DFT results

Ba2CaSr (space group Cm, No. 8) by MS-PBEl -> density of states N(E) averaged over approximately E_F ± 0.4 eV 1.394 states/eV per atom
Y2NbFeSi2 (space group P-4m2), Ru substituting for Fe, 1 in 4 by DFT (LDA) -> density of states N(E) averaged over approximately E_F ± 0.4 eV 0.950 states/eV per atom, spin polarization near the Fermi level -5.42 %, total magnetic moment per cell 4.737 μB, largest on-site spin moment 1.922 μB
WPt14Pd (space group P4/mmm) by r2SCAN+SOC -> density of states N(E) averaged over approximately E_F ± 0.4 eV 1.089 states/eV per atom
Ag2Au3Sn2 (space group C2/m, No. 12) by DFT-PBEsol -> formation energy -0.07 eV/atom
BaGa2Pt (space group R-3m, No. 166) by DFT-PBEsol -> Debye temperature (elastic) 215.4 K
Pd4Sc2YZn (space group R-3m, No. 166), substitutional gallium impurity at the zinc site (GaZn), 1 in every 4 substituted by DFT-HSE06 -> substitutional energy -0.36 eV
K2H2MnOF5 (space group P21/m), P substituting for O, 1 in 4 by DFT-PBEsol (remark: not the ground state; doubtful: the moment doesn't fit the electron count, so bands are partly filled on this k-mesh) -> total magnetic moment per cell 16.44 μB, largest on-site spin moment 3.324 μB
MnP-type PdSi (space group Pnma), (110) surface, 5.8 Å film by DFT-r2SCAN -> mean NN distance 2.340 angstrom, z_max − z_min of the slab's atomic positions 4.967 angstrom, minimum nearest-neighbour distance 2.285 angstrom
HfN6Nb3Ta2 (space group P-6m2, No. 187), substitutional zirconium impurity at the tantalum site (ZrTa), 1 in every 8 substituted by DFT-r2SCAN -> density of states N(E) averaged over approximately E_F ± 0.4 eV 0.223 states/eV per atom
Al4IrPt3Y2 (space group P-4m2, No. 115), substitutional indium impurity at the aluminum site (InAl) (site 1 of 3), 1 in every 16 substituted by PET-OMAD-S (machine-learned potential) -> substitutional energy 0.98 eV
Ag2Ir2Ni3Pt9 (space group I4/mmm, No. 139) by DFT-r2SCAN -> spin polarization near the Fermi level -22.76 %, largest on-site spin moment 0.979 μB
Ni4S, (001)-oriented film, thickness: approx. 10 Å by rMS-RPBEl -> density of states N(E) averaged over approximately E_F ± 0.2 eV 1.123 states/eV per atom